Calculated properties

Crystal  Symmetry  Method  Result
C₃Cs₅InN₆  P1, No. 1  r2SCAN  ρ_calc 3.92 g/cc; formation energy ΔEcp relative to the most competing phases 17 meV/atom; atomisation energy per atom 4.29 eV atom⁻¹
Ca5CuO6  C2/m  r²SCAN+U+rVV10  ρ_calc 3.85 g/cc; formation energy ΔEcp relative to the most competing phases 79 meV/atom
Al₄CsLiSb₂Te₄  P1, No. 1  optB86b-vdW  ρ_calc 4.35 g/cc; formation energy ΔEcp relative to the most competing phases 22 meV/atom
O₈V₇  I-42m, No. 121  r2SCAN  ρ_calc 5.39 g/cc; formation energy ΔEcp relative to the most competing phases 36 meV/atom; atomisation energy per atom 6.07 eV atom⁻¹; DOS at EF 0.49 per eV per atom
Nb₃Ta₄Te₁₄  P3, No. 143  r²SCAN+rVV10  ρ_calc 8.00 g/cc; formation energy ΔEcp relative to the most competing phases 23 meV/atom; atomisation energy per atom 4.69 eV atom⁻¹; DOS at EF 0.32 per eV per atom
Al₃SiW₂  C222₁, No. 20  r2SCAN  ρ_calc 9.01 g/cc; formation energy ΔEcp relative to the most competing phases 53 meV/atom; atomisation energy per atom 5.39 eV atom⁻¹; DOS at EF 0.35 per eV per atom
BeAu2O4  P4/nmm  r²SCAN+rVV10  ρ_calc 9.18 g/cc; formation energy ΔEcp relative to the most competing phases -12 meV/atom; atomisation energy per atom 4.27 eV atom⁻¹
CNTi₂  R-3m, No. 166  r2SCAN  ρ_calc 5.13 g/cc; formation energy ΔEcp relative to the most competing phases 6 meV/atom; DOS at EF 0.33 per eV per atom
ScSbO4  I41md  r²SCAN+rVV10  ρ_calc 5.43 g/cc; atomisation energy per atom 5.67 eV atom⁻¹
C₅Cs  C2/c, No. 15  r²SCAN+rVV10  ρ_calc 4.09 g/cc; atomisation energy per atom 6.61 eV atom⁻¹; DOS at EF 0.219 per eV per atom
Pd₃S₄Sr  Pm-3n, No. 223  r2SCAN  ρ_calc 5.79 g/cc; formation energy ΔEcp relative to the most competing phases 44 meV/atom; atomisation energy per atom 4.16 eV atom⁻¹; DOS at EF 0.06 per eV per atom
Ba3(O2)7  Amm2  r²SCAN+rVV10  ρ_calc 4.18 g/cc; formation energy ΔEcp relative to the most competing phases 40 meV/atom; atomisation energy per atom 3.88 eV atom⁻¹; DOS at EF 0.14 per eV per atom